Calculated properties

* tetragonal Ca₂Ga₄SiZn₃ (P4̄m2), neutral gallium-on-zinc antisite defect (4-fold site), 30-atom host supercell, chemical potentials taken from the elemental phases: GAM (remark: doubtful: it includes the strain energy of another functional's geometry) energy of formation -0.19 eV
* monoclinic Al₅As₇In₃P (Cm), neutral aluminum-on-arsenic antisite defect (site 7 of 7), 48-atom host supercell, chemical potentials taken from the elemental phases: LDA (remark: doubtful: it includes the strain energy of another functional's geometry) energy of formation 3.50 eV
* tetragonal As₄Ni₃PdSr₂ (P4̄m2), neutral vacancy on the nickel sublattice (4-fold site), 30-atom host supercell, chemical potentials taken from the elemental phases: HSE06 (remark: doubtful: it includes the strain energy of another functional's geometry) energy of formation 0.45 eV
* tetragonal LaSi₄Sr (I4̄m2), neutral vacancy on the strontium sublattice, 30-atom host supercell, chemical potentials taken from the elemental phases: HSE06 (remark: doubtful: it includes the strain energy of another functional's geometry) energy of formation 3.06 eV
* ZrNiCuZn (F-43m), neutral Ni vacancy, 32-atom cell, from the pure elements: r2SCAN energy of formation 0.86 eV
* Ge₂O₃, neutral vacancy on the germanium sublattice (3-fold site) in a sheet, 30-atom host supercell, Ge-rich regime: HSE06 energy of formation 3.36 eV
* monoclinic Al₈Fe₄U (C2/m), neutral vacancy on the aluminum sublattice (12-fold site), 26-atom host supercell, chemical potentials taken from the elemental phases: PBEsol (remark: doubtful) energy of formation 2.78 eV
* tetragonal CaLa₂Pd₂ (P4/mbm), neutral vacancy on the calcium sublattice, 30-atom host supercell, chemical potentials taken from the elemental phases: r2SCAN energy of formation 1.10 eV
* HgZn3Te4 (Pm), neutral Te vacancy (site 3 of 4), 32-atom cell, from the pure elements: PBEsol energy of formation 1.94 eV
* trigonal Pt₃S₃Se₇Sn₂ (P3m1), neutral vacancy on the selenium sublattice (site 4 of 7), 45-atom host supercell, chemical potentials taken from the elemental phases: r2SCAN (remark: doubtful: it includes the strain energy of another functional's geometry) energy of formation 1.89 eV
* triclinic CoI₁₀Y₆ (P1̄), neutral yttrium-on-iodine antisite defect (site 3 of 5), 34-atom host supercell, chemical potentials taken from the elemental phases: PET-OMat-S+D3(BJ) (machine-learned potential) energy of formation 4.45 eV
* cubic AlCoLiTa (F4̄3m), neutral vacancy on the tantalum sublattice, 32-atom host supercell, chemical potentials taken from the elemental phases: PBEsol energy of formation 2.45 eV
* La4Rh (I41/amd), neutral Rh vacancy, 30-atom cell, Rh-rich: PBEsol energy of formation 2.14 eV
* WTiSn2S8 (C2/m), neutral S interstitial, 24-atom cell, from the pure elements: r2SCAN+SOC (remark: doubtful: it includes the strain energy of another functional's geometry) energy of formation 2.70 eV
* tetragonal Ba₄PSn (P4/mmm), neutral phosphorus-on-tin antisite defect, 24-atom host supercell, chemical potentials taken from the elemental phases: PBEsol energy of formation -0.70 eV
* NbCrN (P4/nmm), neutral Nb vacancy, 24-atom cell, from the pure elements: PET-MAD-S 1.6 (machine-learned potential) energy of formation 3.43 eV
* SrIrZnO5 (C2/c), neutral Zn vacancy, 32-atom cell, from the pure elements: r2SCAN energy of formation 4.31 eV
* tetragonal MnPPd (P4/nmm), neutral vacancy on the palladium sublattice, 24-atom host supercell, chemical potentials taken from the elemental phases: rVV10 (remark: doubtful: it includes the strain energy of another functional's geometry) energy of formation 0.82 eV
* CdZn7S6Se2 (P1), neutral Zn vacancy (site 7 of 7), 32-atom cell, from the pure elements: r2SCAN energy of formation 4.37 eV
* triclinic Ga₃Nb₁₀Sn₃ (P1), neutral vacancy on the niobium sublattice (site 5 of 6), 32-atom host supercell, chemical potentials taken from the elemental phases: r2SCAN+SOC (remark: doubtful: it includes the strain energy of another functional's geometry) energy of formation 1.84 eV
* Y8Te (P-62m), neutral Xe interstitial, 27-atom cell, Y-rich: r2SCAN energy of formation 4.34 eV
* AcIPt, neutral iodine-on-platinum antisite defect in a sheet, 24-atom host supercell, chemical potentials taken from the elemental phases: HSE06 (remark: doubtful: it includes the strain energy of another functional's geometry) energy of formation 1.19 eV
* tetragonal Co₄Fe₃ (I4/mmm), neutral carbon interstitial, 35-atom host supercell, Fe-rich regime: r2SCAN+rVV10 (remark: doubtful: it includes the strain energy of another functional's geometry) energy of formation 2.14 eV
* tetragonal InRh₃Sn₄Sr₂ (P4̄m2), neutral indium-on-tin antisite defect (site 2 of 3), 30-atom host supercell, chemical potentials taken from the elemental phases: OFR2 (remark: doubtful: it includes the strain energy of another functional's geometry) energy of formation 0.29 eV
* Ti6Co7Al16 (Fm-3m), neutral Co-on-Ti antisite, 29-atom cell, from the pure elements: PBEsol energy of formation 0.28 eV
* orthorhombic AgGe₄Ir₃La₂ (C222), neutral native lanthanum interstitial, 30-atom host supercell, chemical potentials taken from the elemental phases: vdW-DF-C09 (remark: doubtful: it includes the strain energy of another functional's geometry) energy of formation 3.54 eV
* monoclinic Hf₂S₁₀VZr₂ (C2/m), neutral native sulfur interstitial, 30-atom host supercell, chemical potentials taken from the elemental phases: HSE06+D3(BJ) (remark: doubtful: it includes the strain energy of another functional's geometry) energy of formation 0.97 eV
* tetragonal Al₂PtSiSr (I4mm), neutral native strontium interstitial, 25-atom host supercell, chemical potentials taken from the elemental phases: HSE06 (remark: doubtful: it includes the strain energy of another functional's geometry) energy of formation 5.17 eV
* tetragonal In₂SnTi₅ (I4/mmm), neutral vacancy on the tin sublattice, 40-atom host supercell, chemical potentials taken from the elemental phases: r2SCAN energy of formation 4.66 eV
* orthorhombic Ag₃Au₈Ga₂ (Cmmm), neutral vacancy on the silver sublattice (10-fold site), 26-atom host supercell, chemical potentials taken from the elemental phases: PBEsol energy of formation 0.74 eV
* cubic CdCu₄Yb (F4̄3m), neutral hydrogen interstitial, 24-atom host supercell, chemical potentials taken from the elemental phases: SevenNet-l3i5 (machine-learned potential) energy of formation 0.24 eV
* monoclinic Mo₅W₁₁ (Pm), neutral vacancy on the molybdenum sublattice (site 3 of 4), 32-atom host supercell, W-rich regime: PET-OMat-S (machine-learned potential) energy of formation 3.24 eV